DFT results

## InAl5Sb6 (P31m), biaxially strained by +2.4% in the (10-10) plane
GLLB-SC results
harmonic average of the effective mass of holes over crystal directions: 0.185 m_e

## Cu2GaAlO4 (P-3m1), +1% uniaxial strain along [0001]
revPBE+D3(BJ) results
remark: doubtful
harmonic average of the effective mass of holes over crystal directions: 1.815 m_e

## Zn5S4Se (I-4m2)
r2SCAN meta-GGA results
harmonic average of the effective mass of holes over crystal directions: 0.419 m_e

## Ga2PAs (P3m1), uniaxial strain ∥ [0001]: -0.8%
DFT-LDA results
harmonic average of the effective mass of holes over crystal directions: 0.185 m_e
E_strain: 0.774 meV/atom
uniaxial stress (tension positive): -1.393 GPa

## dolomite-type MgCdC2O6
WC results
remark: doubtful
harmonic average of the effective mass of holes over crystal directions: 2.721 m_e

## AgBiO2 (R-3m), biaxially strained by +0.5% in the (0001) plane
DFT (PBE) results
remark: doubtful
harmonic average of the effective mass of holes over crystal directions: 1.554 m_e

## In2SeS (Pmn21), biaxially strained by -0.8% in the (001) plane
PBE+D3 results
harmonic average of the effective mass of holes over crystal directions: 0.490 m_e

## Al6PAs5 (P3m1)
revPBE+D3 results
harmonic average of the effective mass of holes over crystal directions: 0.274 m_e

## Mo2SeS3, two-dimensional (2D) nanosheet, uniaxial Δa/a0 = +1.2%, with a the shortest lattice vector
DFT-LDA results
remark: doubtful
harmonic average of the effective mass of holes over crystal directions: 0.587 m_e

## lead metasilicate (Pm-3m), biaxially strained by -0.8% in the (111) plane
WC results
harmonic average of the effective mass of holes over crystal directions: 0.476 m_e

## vacancy-ordered double perovskite rubidium hexaiodoplatinate
DFT (PBE) results
remark: doubtful
harmonic average of the effective mass of holes over crystal directions: 0.915 m_e

## cubic perovskite rubidium calcium bromide
WC results
harmonic average of the effective mass of holes over crystal directions: 1.320 m_e

## iodine(V) oxide (P21/c), (010) plane strained biaxially by +3%, remaining dimensions unchanged
DFT (PBEsol) results
harmonic average of the effective mass of holes over crystal directions: 2.729 m_e
E_strain: 4.862 meV/atom
mean in-plane normal stress in the tension-positive convention: 1.555 GPa

## InBN2 (Pmmn)
rev-vdW-DF2 results
harmonic average of the effective mass of holes over crystal directions: 0.299 m_e

## MgSc2S4 (Fd-3m)
r2SCAN meta-GGA results
harmonic average of the effective mass of holes over crystal directions: 0.588 m_e

## La3YO6 (Cm), (001) plane strained biaxially by +2%, remaining dimensions unchanged
DFT (PBEsol) results
remark: doubtful
harmonic average of the effective mass of holes over crystal directions: 2.323 m_e